First-principles data

According to HSE, Y4Zr4O5N4I6 (P-4m2) has a calculated band-gap energy of 2.20 eV.